With r2SCAN, we obtain for orthorhombic LiMnSb2Zn (I212121) a density of 5.11 g/cm³, an energy above competing phases of 141 meV/atom, a cohesive energy of 2.50 eV/atom and a states at Fermi level of 0.24 per eV per atom.
Calculations on Gd2Ni (I4/mcm) with r2SCAN yield a density of 8.52 g/cm³, an energy above competing phases of 47 meV/atom, a cohesive energy of 4.40 eV/atom and a states at Fermi level of 0.74 per eV per atom.
With rev-vdW-DF2, we obtain for vacancy-ordered double perovskite cesium hexabromopalladate(IV) a density of 4.77 g/cm³.
With r2SCAN, we obtain for tetragonal GaKTe2 (I-42d) a density of 4.15 g/cm³, an energy above competing phases of 35 meV/atom and a cohesive energy of 2.87 eV/atom.
With r2SCAN, we obtain for monoclinic lithium platinate (Li2PtO3) (C2/m) a density of 7.67 g/cm³, an energy above competing phases of -78 meV/atom and a cohesive energy of 4.39 eV/atom.
Calculations on norsethite barium magnesium carbonate (R-3m) with r2SCAN yield a density of 3.86 g/cm³, an energy above competing phases of 2 meV/atom and a cohesive energy of 5.93 eV/atom. As measured, BaMg(CO3)2 (norsethite, R32) has a density of 3.838 g/cm³ (298 K, X-ray).
With r2SCAN, we obtain for cubic barium zirconate (Pm-3m) a density of 6.17 g/cm³ and an energy above competing phases of -69 meV/atom. As measured, it has a density of 6.23 g/cm³ (cubic perovskite, theoretical density).
Calculations on hexagonal lead(II) sulfide (PbS) (P63/mmc) with PBE yield a density of 6.02 g/cm³, an energy above competing phases of 75 meV/atom and a cohesive energy of 3.48 eV/atom. Experiment gives PbS (Fm-3m) a density of 7.5 g/cm³ (300 K) and a cohesive energy of 574.2 kJ/mol (standard enthalpy of atomisation at 298 K).
Calculations on orthorhombic BePtTi (Pnma) with r2SCAN yield a density of 10.25 g/cm³, a cohesive energy of 5.49 eV/atom and a states at Fermi level of 0.60 per eV per atom.
Calculations on triclinic Mo6PbS2Se6 (P-1) with r2SCAN yield a density of 6.96 g/cm³, an energy above competing phases of 28 meV/atom, a cohesive energy of 4.49 eV/atom and a states at Fermi level of 0.39 per eV per atom.
Calculations on monoclinic FeHf2O13Ta3 (Cm) with PBE yield a density of 7.22 g/cm³, an energy above competing phases of 32 meV/atom and a cohesive energy of 7.15 eV/atom.
Calculations on cubic CaK4O12U3 (Im-3m) with r2SCAN yield a density of 5.75 g/cm³, an energy above competing phases of -19 meV/atom and a cohesive energy of 5.86 eV/atom.
Calculations on rhombohedral CTe2Th2 (R-3m) with r²SCAN+rVV10 yield a density of 8.35 g/cm³, an energy above competing phases of 388 meV/atom, a cohesive energy of 5.87 eV/atom and a states at Fermi level of 0.18 per eV per atom.
Calculations on monoclinic CuI3K (C2/m) with r2SCAN yield a density of 4.32 g/cm³, an energy above competing phases of 37 meV/atom and a cohesive energy of 2.44 eV/atom.
Calculations on CuAl2-type titanium dinitride with r2SCAN yield a density of 5.10 g/cm³, a cohesive energy of 5.66 eV/atom and a states at Fermi level of 0.13 per eV per atom.
Calculations on rhombohedral BiSbTe3 (R3m) with rev-vdW-DF2 yield a density of 6.93 g/cm³ and an energy above competing phases of 7 meV/atom.